Simulation summary

| Formula | Case | Theory | Remark | out-of-plane IR intensity per cell [km/mol] |
|---|---|---|---|---|
| α-cristobalite SiO2(101) with 4.9 single silanols per nm² | band of the torsion of OH bonded to Si (one mode per cell) at the reacting site after the step O-H* + HfCp(NMe2)3 → O-Hf(NMe2)3* + CpH, 1.6 nm² cell | rev-vdW-DF2 | not checked against measurements; the product may have lower forms | 16 |